CaBa₂SiO (#12) by DFT (PBEsol) => heat of formation -1.32 eV per atom
WMo2AlN4 (P3m1) by r2SCAN meta-GGA => heat of formation -0.49 eV per atom